Computed values

rhombohedral PtZnPb2O6 (R3), R3 order with 40% unlike pairs by MACE-MPA-0 (machine-learned potential) → formation energy -1.05 eV/atom
orthorhombic LiMgLa2Rh2Si4 (C222) by r2SCAN+rVV10 (remark: doubtful: it includes the strain energy of another functional's geometry) → formation energy -0.77 eV/atom
trigonal PdRu7Ge4 (P-3m1) by MACE-MPA-0 (machine-learned potential) → formation energy -0.04 eV/atom
CeIrGe3 (I4mm) by DFT-PBEsol → formation energy -0.67 eV/atom
trigonal InGa5AsP5 (P3m1) by PET-MAD-S 1.6 (machine-learned potential) → formation energy -0.45 eV/atom
TlInAl2Po4 (P4/nbm) by DFT-PBEsol → formation energy -0.20 eV/atom
trigonal AgCoCu2Al6 (P3m1) by DFT-PBEsol → formation energy -0.26 eV/atom
rhombohedral HgInAsS (R3m) by DFT-PBEsol → formation energy -0.21 eV/atom
orthorhombic InAl2BP4 (Imm2) by DFT-PBEsol → formation energy 0.06 eV/atom
LaAs2O4I (P4/mmm) by DFT-HSE06 (remark: doubtful: it includes the strain energy of another functional's geometry) → formation energy -1.58 eV/atom
trigonal Pt3SSe2Te3 (P3m1) by SCAN (remark: doubtful: it includes the strain energy of another functional's geometry) → formation energy -0.47 eV/atom
CsLiLaRuO6 (F-43m) by MACE-MPA-0 (machine-learned potential) → formation energy -1.75 eV/atom
rhombohedral HfSTe (R-3m) by PET-MAD-S 1.6 (machine-learned potential) (remark: doubtful: it includes the strain energy of another functional's geometry) → formation energy -1.40 eV/atom
orthorhombic MgMn2SSe2 (Imm2) by DFT-HSE06 (remark: not the ground state) → formation energy -1.20 eV/atom
rhombohedral Ga2Al5P7 (R3m) by DFT-r2SCAN → formation energy -0.68 eV/atom
monoclinic CaLa2TiP4 (P2/m) by DFT-PBEsol → formation energy -1.23 eV/atom
Cd3HgSe4 (Pmm2) by DFT-PBEsol → formation energy -0.47 eV/atom
monoclinic Sr3Cd2P4 (C2/m) by DFT-PBEsol → formation energy -0.81 eV/atom
monoclinic CsTaI6 (C2/m) by DFT-PBEsol → formation energy -0.94 eV/atom
Al5N3As2 (Cm) by r2SCAN+D3(BJ) (remark: doubtful: it includes the strain energy of another functional's geometry) → formation energy -0.96 eV/atom
monoclinic Sc4As2Se3 (C2/m) by revTPSS (remark: doubtful: it includes the strain energy of another functional's geometry) → formation energy -1.49 eV/atom
tetragonal RhAl2 (I4/mmm) by DFT-HSE06 (remark: doubtful: it includes the strain energy of another functional's geometry) → formation energy -0.96 eV/atom
trigonal WVS2Se2 (P3m1) by LAK (remark: doubtful: it includes the strain energy of another functional's geometry) → formation energy -0.58 eV/atom
orthorhombic MgCdPb2O4 (Pmm2) by r2SCAN+D3(BJ) → formation energy -1.46 eV/atom
Ta2Nb2Ru5 (Immm) by SCAN+rVV10 (remark: doubtful: it includes the strain energy of another functional's geometry) → formation energy -0.26 eV/atom
trigonal Ir2Co7Ni (P3m1) by DFT-r2SCAN (remark: doubtful: it includes the strain energy of another functional's geometry) → formation energy 0.04 eV/atom
tetragonal YPt5As (P4/mmm) by DFT-PBEsol → formation energy -0.72 eV/atom
trigonal In2Al4As3Sb3 (P3m1) by vdW-DF2 → formation energy -0.33 eV/atom
monoclinic Sr3MoO6 (C2/m) by DFT-PBEsol → formation energy -2.72 eV/atom
PbSnZnS3 (I4mm) by SevenNet-0 (machine-learned potential) → formation energy -0.48 eV/atom
NbPt2SSe5 (P3m1) by rev-vdW-DF2 → formation energy -0.52 eV/atom
monoclinic Pb3Sn2Se2Te3 (C2/m) by PET-OMat-S (machine-learned potential) → formation energy -0.42 eV/atom